First-principles data

Be2CdSe3 (Cc) was studied in rSCAN, where its hole mass (harmonic mean over directions) equals 0.451 m_e.
Within DFT-LDA, ordered Mg0.25Zn0.75Se0.75Te0.25 (Amm2) is found to have a hole mass (harmonic mean over directions) of 0.231 m_e.
Cl1 Cs3 O4 S1 (P-43m) was studied in r2SCAN meta-GGA (remark: doubtful), where its hole mass (harmonic mean over directions) equals 5.737 m_e.
Within EV93, Au1 Ba1 Sb1 Sr1 (F-43m) is found to have a hole mass (harmonic mean over directions) of 0.242 m_e.